{"formula": "Cd₂Pd", "sg": "Pnma, No. 62", "xc": "LDA", "volume [Å^3/atom]": 17.0}
{"formula": "Ba3WO6", "sg": "P21/c", "xc": "HSE06", "volume [Å^3/atom]": 16.9}
{"formula": "As₂BaMgO₇", "sg": "P1̄, No. 2", "xc": "r2SCAN", "volume [Å^3/atom]": 13.4}
{"formula": "BaF₂I₂Sr", "sg": "P4mm, No. 99", "xc": "rev-vdW-DF2", "volume [Å^3/atom]": 27.3}